DFT results

Within HSE06-D3(BJ)//r2SCAN+rVV10, the reaction Al(NMe2)* + F* + Ga(NMe2)3(g) → Al(NMe2)2* + GaF(NMe2)2(g) at a top Al atom (originally bonded to 5 F) on α-AlF3(01-12) at its fivefold site (1.92 nm² cell) (remark: not checked against measurements; a state may be metastable) is found to have a ΔE_rxn for the ligand-uptake step of 0.91 eV.

Within HSE06-D3(BJ)//r2SCAN+rVV10, the reaction Al* + Hacnac(g) → Al(acnac)* + H* (on O) (acnac = 4-iminopent-2-en-2-olate) at a top Al atom (originally bonded to 3 O) on bare (0001) face of alpha-phase Al2O3 (1.37 nm² cell) (remark: not checked against measurements) is found to have a ΔE_rxn for the ligand-uptake step of -3.19 eV.

The reaction Hf(HCOO)* + F* + HCOOH(g) → Hf(HCOO)2* + HF(g) at a top Hf atom (originally bonded to 5 F and 1 O) on amorphous HfO2 with 6.7 F per nm² (1.19 nm² cell) was studied in r2SCAN+rVV10 (remark: not checked against measurements; one patch of a glass that a learned potential made; the surface is metastable, as it has a lower form), where its ΔE_rxn for the ligand-uptake step equals -0.61 eV.